{"formula": "Ta₂WMoSi₈", "sg": "Cmm2", "case": "(010)-oriented surface, 8.0 Å film", "xc": "PBEsol", "work function [eV]": 4.3}
{"formula": "AgCuAl₂", "case": "thin (110)-oriented layer, about 8 Å thick, with Pd for the outermost Ag", "xc": "PBEsol", "work function [eV]": 4.6}